First-principles data

We ran DFT-r2SCAN on Mg(IO3)2 (P21) (at 600 K) and found that its ω at 50% κph accumulation (100 nm grains) is 46 1/cm and its ω at 90% κph accumulation (100 nm grains) is 137 1/cm. When Rb3ZnH5 (rubidium zinc hydride) (I4/mcm) is calculated with DFT-r2SCAN, the rms atomic displacement of rubidium per Cartesian direction at 0 K is 0.058 Å, the rms atomic displacement of zinc per Cartesian direction at 0 K is 0.055 Å and the rms atomic displacement of hydrogen per Cartesian direction at 0 K is 0.170 Å. We ran HSE06 + SOC on mobile electrons in TiS3 (titanium trisulfide) (P2_1/m) and found that its thermopower S with 1e+18 carriers/cm³ at 300 K is -512 μV K⁻¹, its thermopower S with 1e+19 carriers/cm³ at 300 K is -316 μV K⁻¹, its thermopower S with 1e+20 carriers/cm³ at 300 K is -138 μV K⁻¹ and its thermopower S with 1e+21 carriers/cm³ at 300 K is -34 μV K⁻¹. We ran HSE06 + SOC on mobile electrons in BiCuSF2 (Cmcm) and found that its largest ratio of power factor to scattering time at 300 K is 4.4 ×10¹⁰ W/(m K² s), its largest ratio of power factor to scattering time at 600 K is 16 ×10¹⁰ W/(m K² s) and its largest ratio of power factor to scattering time at 900 K is 31 ×10¹⁰ W/(m K² s).